DFT results

Calculations on the (100) surface of PbCdSnTe3 (Imm2) (4.4 Å film) with PBEsol yield a surface energy of 0.25 J/m2. With MACE-MPA-0 (machine-learned potential), we obtain for a (101)-oriented tetragonal PtTa5W4 surface (P4/mmm, #123) (12.7 Å thick film) a surface energy of 3.22 J/m2. With PBEsol, we obtain for a (110)-oriented tetragonal ordered Mg0.5Zn0.5S surface (I-42d, #122) (9.8 Å thick film) a surface energy of 0.58 J/m2. Calculations on a (110)-oriented orthorhombic Hf2Si2TaZr surface (Fmm2, #42) (6.7 Å thick film) with MACE-MPA-0 (machine-learned potential) yield a surface energy of 1.98 J/m2.